Compound	Symmetry	Method	Result
AgVS2	C2/m	DFT-r2SCAN	formation energy per atom -0.8 eV atom⁻¹
KTl2CrBr6	R-3	r²SCAN+U+rVV10 shifted to the HSE06 gap	long-wavelength index of refraction 2.02; optical dielectric constant 4.07; index of refraction n for 589 nm light 2.11; Δn(λ → ∞) 0.000; birefringence at 589 nm 0.002; Abbe value 13
Ga6GeTe10	C2	r²SCAN+rVV10	per-atom electron population of the occupied Te(5s) states 1.7; tellurium 5s band centre (filled states only, valence band top at zero) -10.88 eV; per-atom electron population of the occupied Te(5p) states 4.2; tellurium 5p band centre (filled states only, valence band top at zero) -2.51 eV
Pt3IrBa8	R-3m, #166	r²SCAN+rVV10	plasma frequency ω_p 2.57 eV; √⟨v_F²⟩ 4.89 ×10⁵ m/s; ρλ 37.5 ×10⁻¹⁶ Ω m²; smallest intraband plasma frequency 2.39 eV; maximum Drude plasma frequency 2.65 eV; ρ × λ (best axis) 35.8 ×10⁻¹⁶ Ω m²